Calculated properties

With ωB97M-V//r²SCAN+rVV10, we obtain for the reaction O-H* + SnCl4 → O-SnCl3* + HCl on amorphous SiO₂ after drying, with exposed, strained Si and a free OH coverage of 1.4 per nm² (1.45 nm² cell) (remark: r2SCAN+rVV10 missed its lab check on barriers; one patch of a glass that a learned potential made; the slab has a lower form) an activation barrier (from the adsorbed state) of 1.18 eV and a transition-state energy (relative to the separated reactants) of 0.27 eV.
Calculations on the etch step (*Si)3Si(CH3) + HCl(g) → (*Si)2SiCl(CH3) + *SiH (HCl breaking the Si-Si back bond) on CH₃-passivated Si(111) with one CH₃ per outermost Si atom (1.15 nm² cell) with RPBE//r²SCAN+rVV10 (remark: r2SCAN+rVV10 missed its lab check on barriers) yield an activation barrier (from the adsorbed state) of 2.83 eV, a transition-state energy (relative to the separated reactants) of 2.86 eV and a reverse barrier of 0.92 eV.